Computed values

With r²SCAN, we obtain for a Cl interstitial (Cl(i)) in FeCo2B (Pnma) (remark: with one B atom pushed out of its site, with the framework broken) a binding energy of a single interstitial Cl atom of -4.91 eV. With r²SCAN+U, we obtain for a Cl interstitial (Cl(i)) in HoY3Fe4Ge8O28 (P1) (remark: with the framework broken) a binding energy of a single interstitial Cl atom of -3.11 eV. Calculations on a Cl interstitial (Cl(i)) in Zr7O8N4 (P1) with r²SCAN (remark: with the framework broken) yield a binding energy of a single interstitial Cl atom of -2.88 eV. With r²SCAN, we obtain for a Cl interstitial (Cl(i)) in B-type dysprosia (remark: with the framework broken) a binding energy of a single interstitial Cl atom of -2.88 eV. With r²SCAN, we obtain for interstitial Cl in Ti3Se (Cmcm) a binding energy of a single interstitial Cl atom of 0.15 eV, an effective volume of one added chlorine atom of 15.2 Å3 and a change in total magnetization of the cell upon insertion of one Cl atom of 0.00 μB. Calculations on a Cl interstitial (Cl(i)) in Zr2InN (P63/mmc) with r²SCAN yield a binding energy of a single interstitial Cl atom of -1.91 eV, an effective volume of one added chlorine atom of 20.1 Å3 and a change in total magnetization of the cell upon insertion of one Cl atom of 0.00 μB. With r²SCAN, we obtain for a Cl interstitial (Cl(i)) in BaGdO2 (R-3m) (remark: with one O atom pushed out of its site, with the framework broken) a binding energy of a single interstitial Cl atom of 0.73 eV. Calculations on a Cl interstitial (Cl(i)) in GdYO2 (P63/mmc) with r²SCAN yield a binding energy of a single interstitial Cl atom of 1.18 eV, an effective volume of one added chlorine atom of 11.6 Å3 and a change in total magnetization of the cell upon insertion of one Cl atom of 0.99 μB. With r²SCAN, we obtain for interstitial Cl in NbV2C2 (R-3m) (remark: with one C atom pushed out of its site, with the framework broken) a binding energy of a single interstitial Cl atom of -3.22 eV. Calculations on a Cl interstitial (Cl(i)) in Sc5Zr3N8 (R-3m) with r²SCAN (remark: with one N atom pushed out of its site, with the framework broken) yield a binding energy of a single interstitial Cl atom of -5.98 eV. With r²SCAN, we obtain for interstitial Cl in Ni2Si3 (P63/mmc) (remark: with the framework broken) a binding energy of a single interstitial Cl atom of -3.02 eV. Calculations on a Cl interstitial (Cl(i)) in Sr8Al7 (P213) with r²SCAN yield a binding energy of a single interstitial Cl atom of 4.05 eV, an effective volume of one added chlorine atom of 7.0 Å3 and a change in total magnetization of the cell upon insertion of one Cl atom of -0.86 μB. Calculations on interstitial Cl in Nb5Si3 (P63/mcm) with r²SCAN yield a binding energy of a single interstitial Cl atom of 0.58 eV, an effective volume of one added chlorine atom of 9.4 Å3 and a change in total magnetization of the cell upon insertion of one Cl atom of 0.00 μB. Calculations on a Cl interstitial (Cl(i)) in Ru7B3 (P63mc) with r²SCAN yield a binding energy of a single interstitial Cl atom of -4.76 eV, an effective volume of one added chlorine atom of 18.7 Å3 and a change in total magnetization of the cell upon insertion of one Cl atom of 0.00 μB. Calculations on interstitial Cl in Y4Si3 (I-43d) with r²SCAN (remark: with the framework broken) yield a binding energy of a single interstitial Cl atom of -0.16 eV. Calculations on a Cl interstitial (Cl(i)) in Ba2Ru7O18 (P-1) with r²SCAN yield a binding energy of a single interstitial Cl atom of -3.43 eV, an effective volume of one added chlorine atom of 19.6 Å3 and a change in total magnetization of the cell upon insertion of one Cl atom of 0.98 μB. Calculations on a Cl interstitial (Cl(i)) in cobalt monoboride (CoB) (Pnma) with r²SCAN (remark: with one B atom pushed out of its site, with the framework broken) yield a binding energy of a single interstitial Cl atom of -9.46 eV.